Calculations on Al3NPSb (P3m1) with LDA yield a DOS within ~0.2 eV of E<sub>F</sub> of 0.237 states/eV per atom. With PBEsol, we obtain for CuGaS2 (P3m1) (-3% biaxial strain in the (0001) plane) (remark: doubtful) a DOS within ~0.2 eV of E<sub>F</sub> of 0.082 states/eV per atom and a mean in-plane stress σ<sub>∥</sub> (positive = tensile) of -4.952 GPa. Calculations on Hf<sub>2</sub>CoNi<sub>3</sub>Si<sub>4</sub> (C222, no. 21) with r2SCAN yield a DOS within ~0.2 eV of E<sub>F</sub> of 0.413 states/eV per atom, a spin polarization around the Fermi energy of -0.77 % and a maximum spin magnetic moment on a single atom of 0.995 μ_B. Calculations on La2ZnMoO6 (R-3) with PBE yield a DOS within ~0.2 eV of E<sub>F</sub> of 0.463 states/eV per atom, a spin polarization around the Fermi energy of 100 % and a maximum spin magnetic moment on a single atom of 1.512 μ_B. Calculations on CuBiH<sub>4</sub> (Cmmm, no. 65) with r2SCAN yield a DOS within ~0.2 eV of E<sub>F</sub> of 0.169 states/eV per atom. With r2SCAN, we obtain for Pb<sub>2</sub>ZrRuO<sub>6</sub> (Fm-3m, no. 225) a DOS within ~0.2 eV of E<sub>F</sub> of 0.283 states/eV per atom and a spin polarization around the Fermi energy of -100 %. Calculations on TiGeSi (F222) (-3% uniaxial strain along [001]) with PBE yield a DOS within ~0.2 eV of E<sub>F</sub> of 0.335 states/eV per atom, a strain energy of 15.12 meV atom⁻¹ and a σ (uniaxial, tension positive) of -10.65 GPa. Calculations on D022 VNi<sub>3</sub> (I4/mmm, no. 139) with PBEsol yield a DOS within ~0.2 eV of E<sub>F</sub> of 0.659 states/eV per atom and an average band velocity magnitude at E<sub>F</sub> of 2.743 10⁵ m/s. Calculations on Cu2In2SnSb (P-4m2) with PBE yield a DOS within ~0.2 eV of E<sub>F</sub> of 0.332 states/eV per atom. Calculations on NbWSe3Te (P3m1) (+2.25% biaxial strain in the (0001) plane, other dimensions held) with LDA yield a DOS within ~0.2 eV of E<sub>F</sub> of 0.568 states/eV per atom. With PBE, we obtain for FeNi2 (Cmmm) (-0.75% biaxial strain in the (100) plane) a DOS within ~0.2 eV of E<sub>F</sub> of 0.837 states/eV per atom, a spin polarization around the Fermi energy of -62.49 %, a maximum spin magnetic moment on a single atom of 2.747 μ_B, a strain energy of 1.104 meV atom⁻¹ and a mean in-plane stress σ<sub>∥</sub> (positive = tensile) of -1.840 GPa. With RPBE, we obtain for HfPtSe<sub>2</sub>Te<sub>2</sub> (P2/m, no. 10) a DOS within ~0.2 eV of E<sub>F</sub> of 0.289 states/eV per atom.